First-principles data

| compound | symmetry | case | theory | result |
|---|---|---|---|---|
| Sn2SiGeSe8 | P-1, no. 2 | P = 1 GPa | PBEsol | DOS near E_F (about ±0.4 eV) 0.259 states/eV per atom |
| orthorhombic TiNiSi | Pnma, no. 62 | biaxial ε_∥ = -1.5%, (010) plane | r²SCAN | DOS near E_F (about ±0.4 eV) 0.485 states/eV per atom; energy relative to the unstrained structure 5.954 meV per atom; half-trace of the in-plane stress tensor (compression negative) -4.894 GPa |